Calculated properties

PBEsol on HSE06 geometries gives the Cu(i)–Ge(Si) center in diamond cubic Si (charge 0, spin 1/2, about C2v symmetry, nucleus: Si with 4 Si at 2.35 Å, 4.77 Å from the atom with the most spin, mean of 2 alike) (remark: probably depends on the cell's size; the isotropic part lacks core polarization) an isotropic ²⁹Si hyperfine parameter A_iso of -62.4 MHz and an anisotropic part b of the silicon-29 hyperfine interaction (where A∥ = a + 2b) of -2.05 MHz. RPBE//rev-vdW-DF2 gives the reaction NiF2* → NiF* + F* on Ni/Si-terminated NiSi(010) (axes b < a < c) (remark: this method puts whole depositions too far uphill) a reaction energy for separately adsorbed reactants and products of -1.53 eV. ωB97M-V/C-PCM//B3LYP-D4 gives the aqueous cleavage of the Si-C bond of SiF3-CH2F (a cluster model of a low-k film, as made or after a plasma) by acid hydrolysis with H3O⁺ (3 further explicit waters, etchant at 1 mol/L, associative path) (remark: this method missed its lab check; in ωB97M-V/SMD it lies below a neighboring minimum, so is no barrier from that side; probably too high, as the hydronium must stay beside the bond) a Gibbs free energy of the first transition state (Si-O bond formation and H transfer) relative to the separated reactants at 25 °C of 48.1 kJ/mol. ωB97X-D3(BJ) predicts that gaseous Nb(tBu)Cl4⁻ (doublet, anion of: (tert-butyl)tetrachloroniobium) has a charge on the Nb atom from Hirshfeld population analysis (HPA) of 0.60 e, a Hirshfeld partial charge of the t-Bu group of -0.31 e, a minimum Hirshfeld charge on a single Cl atom of -0.34 e, a maximum Hirshfeld partial charge among the Cl atoms of -0.29 e, a Nb Hirshfeld spin population of 0.82 and a Hirshfeld spin population on the CMe3 ligand of 0.03. ωB97M-V/SMD//B3LYP-D4 gives the aqueous oxidation of the Si-H bond of Si(SiH3)(OH)2-H (a cluster model of silicon) by H2O2 with HF (+3 explicit H2O, [preassociated etchant] = 1 M, stepwise oxidation) (remark: this method missed its lab check; probably too high, as this functional overestimates saddles with a long O-O bond) a gas-phase electronic component of the free-energy barrier at 25 °C of 30.4 kJ/mol, a continuum solvation contribution to the Gibbs energy of activation at 25 °C of 33.0 kJ/mol, a ZPE contribution to ΔG‡ at 25 °C of -1.7 kJ/mol, a thermal enthalpy contribution to the Gibbs free energy of activation at 25 °C of -2.7 kJ/mol and a −TΔ‡S (25 °C) of 56.7 kJ/mol. HSE06 ΔSCF on r2SCAN+rVV10 geometries predicts that an N atom (in C9H17N2Zr; bonded to 2 C and Zr; accepting an H bond from N; one of 2 alike) of the adsorbed product of the step N-H* + ZrCp(NMe2)3 → N-Zr(C5H5)(NMe2)2* + HNMe2 on AlN(10-10), with one NH2 on each top Al and one H on each top N (coverage 1.08 per nm²) (remark: its lab check passed, but had no case like this; the product may have lower forms) has a binding energy Eb of the nitrogen 1s level with respect to the vacuum level of the surface without adsorbates (calibrated to one measured line) of 401.30 eV and a XPS chemical shift of N 1s from the substrate component of 0.36 eV. optB88-vdW//rev-vdW-DF2 gives the reaction SiF* → F* + Si* on Si-terminated ZrSi2(021) (axes c < a < b) (remark: the same calculation in rev-vdW-DF2 missed its lab check) an activation energy from the adsorbed reactant of 1.08 eV. r2SCAN molecular dynamics gives the recoil ejection of HfF3 from the surface of fluorinated monoclinic HfO2(001), with 7.6 bridging F per nm², then modified (added HF: 0.9 per nm²) (kick along the outward normal to the group HfF3 as a whole with ligands that it shared with its neighbours, which has 4 Hf-O and 2 F-Hf bonds to the surface and whose Hf lies 1.74 Å below the highest atom, 1.06 nm² cell at 0 K, one trajectory after a recoil of 11.89 eV, the departing fragment being the kicked atoms with any ligands that hung on them, less any that have broken away) (remark: may be off, as the trajectory didn't conserve energy well) a rise of the leaving fragment at t = 17.8 fs of 0.54 Å, a rise of the leaving fragment at t = 35.8 fs of 1.02 Å, a rise of the leaving fragment at t = 56.8 fs of 1.51 Å, a rise of the leaving fragment at t = 82.3 fs of 2.02 Å, a rise of the leaving fragment at t = 113.8 fs of 2.50 Å and a rise of the leaving fragment at t = 157.3 fs of 3.01 Å. HSE06 on r2SCAN geometries predicts that an O atom (bonded to 1 In and 3 Zn; 3.86 Å from the defect) at an O vacancy holding one H (charge +1; as H on metal; the missing O was bonded to 3 In and 1 Zn; nearest metals In at 2.0 Å, In at 2.3 Å, Zn at 2.6 Å, In at 2.7 Å and In at 3.6 Å) in amorphous InZnO_x (In/Zn = 1/3) (remark: such values missed their lab check; a learned potential made the glass) has a ¹⁷O quadrupolar coupling constant C_Q of 2.48 MHz. r2SCAN molecular dynamics predicts that the recoil ejection of Zn from the surface of OH-bearing amorphous InGaZnO4, rearranged (kick along the outward normal to the Zn atom, which has 4 Zn-O bonds to the surface and lies 1.66 Å below the highest atom, 1.16 nm² cell at 0 K, one trajectory after a recoil of 14.99 eV, the departing fragment being the kicked atoms with any ligands that hung on them, less any that have broken away) (remark: a learned potential made the glass) has a local magnetic moment of the ejected fragment (atomic spheres) at 70.69 fs of 0.17 μB, a local magnetic moment of the ejected fragment (atomic spheres) at 90.19 fs of 0.08 μB, a local magnetic moment of the ejected fragment (atomic spheres) at 111.19 fs of 0.02 μB and a local magnetic moment of the ejected fragment (atomic spheres) at 154.89 fs of 0.01 μB. PBEsol ΔSCF on r2SCAN+rVV10 geometries predicts that a C atom (bonded to 3 H and C; one of 2 alike) of intact adsorbed Hf(MeCp)2Me(OMe) on Ru(0001) with one hcp-bound O atom per four top-layer Ru atoms (2×2 periodicity) (surface concentration Γ = 0.57 nm⁻²) (remark: its lab check passed, but had no case like this; at best metastable, as a reacted form is lower) has a BE(C 1s) relative to the Fermi edge with single-line experimental calibration of 284.39 eV. ωB97M-V/SMD//B3LYP-D4 gives the aqueous-phase H3PO4 attack that cleaves the Hf–O bond of the Hf-silicate model cluster Hf(OSiH3)2(OH)-OSiH3 (3 additional explicit waters, etchant concentration 1 mol/L, via initial coordination of the entering group to the metal) (remark: this method missed its lab check; includes the metal's uptake of water; the metal may hold too few waters; forms with a further bridge, which can be much lower, were left out) an electronic energy of the product complex relative to the isolated reactants of -141.3 kJ/mol.